Computed values

formula  space group  theory  remark  result
Lu2CBr2  P-3m1  r2SCAN meta-GGA  -  non-SOC r2SCAN band gap 1.10 eV
V5CrMn6  Immm  r2SCAN meta-GGA  metallic, and in good metals electrons carry most of the heat  B/G 1.09; longitudinal sound velocity 5.52 km s⁻¹; transverse wave speed c_T 3.54 km s⁻¹; average speed of sound 3.89 km s⁻¹; Debye characteristic temperature 487 K; κ_min 1.2 W m⁻¹ K⁻¹
LiLaTh2N4  Cmcm  r2SCAN meta-GGA  -  mean atoms-in-molecules (AIM) basin volume for Li 2.9 Å³; mean atoms-in-molecules (AIM) basin volume for La 21.1 Å³; mean atoms-in-molecules (AIM) basin volume for Th 18.8 Å³; mean atoms-in-molecules (AIM) basin volume for N 16.8 Å³
Na2PbRhF8  P2/m  r2SCAN meta-GGA  -  formation energy relative to the convex hull 39 meV atom⁻¹; cohesive energy 3.84 eV atom⁻¹; volumetric mass density 4.72 g cm⁻³; formation energy E_f calculated with spin–orbit coupling (SOC) -2.359 eV atom⁻¹